{"formula": "Rh(acac)(CO)2 adsorbed on Rh(211) precovered with 7.9 NH per nm²", "case": "1.78 nm² cell, acac: acetylacetonate", "xc": "optB88-vdW//rev-vdW-DF2", "remark": "the same calculation in rev-vdW-DF2 missed its lab check on clean surfaces", "adsorption energy (negative if bound) [eV]": -2.06}
{"formula": "CH4 adsorbed on chlorinated α-Al2O3(0001) bearing 5.1 terminal Cl and 5.1 bridging OH per nm²", "case": "molecular adsorption, coverage 0.73 nm⁻²", "xc": "RPBE-D3//r²SCAN+rVV10", "remark": "not checked against measurements", "adsorption energy (negative if bound) [eV]": -0.11}
{"formula": "WF6 on Si-terminated tetragonal WSi2(112) in the presence of preadsorbed chlorine (6.4 × 10¹⁴ atoms/cm²)", "case": "supercell area of 1.24 nm²", "xc": "rev-vdW-DF2", "remark": "this method missed its lab check on clean surfaces; the surface itself rearranges; the layer has a lower arrangement that the search missed; may include a further rebuilding of the surface", "adsorption energy (negative if bound) [eV]": -0.29}
{"formula": "SiH2I2 adsorbed on Si-terminated TaSi2(10-12) precovered with 15.7 F per nm²", "case": "1.53 nm² cell", "xc": "r²SCAN+rVV10//rev-vdW-DF2", "remark": "the same calculation in rev-vdW-DF2 missed its lab check on clean surfaces; the surface itself rearranges; it may split as it lands; the layer has a lower arrangement that the search missed; the search may have missed a lower arrangement of the layer; may include a further rebuilding of the surface", "adsorption energy (negative if bound) [eV]": -0.56}
{"formula": "MeOH adsorbate on a clean GaSb(110) surface", "case": "molecular adsorption, coverage 0.63 nm⁻²", "xc": "ωB97M-V//r²SCAN+rVV10", "remark": "the same calculation in r2SCAN+rVV10 missed its lab check", "adsorption energy (negative if bound) [eV]": -0.94}
{"formula": "SiH4 adsorbed on Co/Si-terminated CoSi(100) precovered with 2.6 acac per nm²", "case": "1.56 nm² cell, acac: acetylacetonate", "xc": "rev-vdW-DF2", "remark": "this method missed its lab check on clean surfaces", "adsorption energy (negative if bound) [eV]": -0.76}
{"formula": "Al(CH3)2Cl adsorbed on the mixed aluminum/iridium-terminated (110) face of IrAl already covered with 7.8 CH3 species per square nanometer", "case": "supercell area of 1.02 nm²", "xc": "r²SCAN+rVV10//rev-vdW-DF2", "remark": "the same calculation in rev-vdW-DF2 missed its lab check on clean surfaces", "adsorption energy (negative if bound) [eV]": -0.76}
{"formula": "RuCp2 adsorbed on bare NiSi(010), in the setting Pnma, whose b is the shortest axis", "case": "coverage 0.89 per nm², intact", "xc": "vdW-DF2", "remark": "not checked against measurements; partly dissociated, with a bond stretched by over 18%; the thin slab distorts; the surface is metastable, as it has a lower form", "adsorption energy (negative if bound) [eV]": -1.07}
{"formula": "MoCp2Cl2 adsorbed on Mo(110) precovered with 14.3 Zn per nm²", "case": "supercell area of 1.75 nm²", "xc": "r²SCAN+rVV10//rev-vdW-DF2", "remark": "the same calculation in rev-vdW-DF2 missed its lab check on clean surfaces", "adsorption energy (negative if bound) [eV]": -1.51}
{"formula": "F adatom on the Ir(111) surface with an initial B areal density of 23.3 nm⁻²", "case": "supercell area of 1.03 nm²", "xc": "RPBE//rev-vdW-DF2", "remark": "the same calculation in rev-vdW-DF2 missed its lab check on clean surfaces; the search may have missed a lower arrangement of the layer", "adsorption energy (negative if bound) [eV]": -5.10, "change in adsorption energy from the clean surface (positive if weaker) [eV]": -1.92}
{"formula": "Ni(dmap)2 adsorbed on Al/Ni-terminated NiAl(110) precovered with 1.2 dmap per nm²", "case": "1.64 nm² cell, dmap: 1-dimethylamino-2-propoxide", "xc": "r²SCAN+rVV10//rev-vdW-DF2", "remark": "the same calculation in rev-vdW-DF2 missed its lab check on clean surfaces; the layer has a lower arrangement that the search missed; the search may have missed a lower arrangement of the layer", "adsorption energy (negative if bound) [eV]": -1.95, "change in adsorption energy from the clean surface (positive if weaker) [eV]": 0.54}
{"formula": "H2O* on Al-terminated D0₂₃ (tI16) ZrAl3(110)", "xc": "optB88-vdW//rev-vdW-DF2", "remark": "the same calculation in rev-vdW-DF2 missed its lab check", "adsorption energy (negative if bound) [eV]": -0.58}
{"formula": "NMe3 adsorbed on bare monoclinic HfO2(-111)", "case": "molecular adsorption, coverage 0.76 nm⁻²", "xc": "rev-vdW-DF2//r²SCAN+rVV10", "adsorption energy (negative if bound) [eV]": -1.29}
{"formula": "AlH(CH3)2 adsorbate on the aluminum-terminated (100) face of RuAl already covered by 14.9 additional aluminum atoms per square nanometer", "case": "supercell area of 1.07 nm²", "xc": "optB88-vdW//rev-vdW-DF2", "remark": "the same calculation in rev-vdW-DF2 missed its lab check on clean surfaces; the layer is metastable", "adsorption energy (negative if bound) [eV]": -1.51, "change in adsorption energy from the clean surface (positive if weaker) [eV]": 0.47}
{"formula": "Ti(N(CH3)2)2Cl2 adsorbed on Al-terminated Al3Ti(110) precovered with 17.1 Al per nm²", "case": "supercell area of 1.4 nm²", "xc": "r²SCAN+rVV10//rev-vdW-DF2", "remark": "the same calculation in rev-vdW-DF2 missed its lab check on clean surfaces", "adsorption energy (negative if bound) [eV]": -0.79, "change in adsorption energy from the clean surface (positive if weaker) [eV]": 1.52}
{"formula": "Hf(NEtMe)4 adsorbed on GaN(0001), with OH on three in four of the top Ga atoms and H2O on the rest", "case": "coverage 0.95 per nm², intact", "xc": "r²SCAN+rVV10", "remark": "not checked against measurements; the slab has an unscreened polarization field; the surface is metastable, as it has a lower form", "adsorption energy (negative if bound) [eV]": -0.98}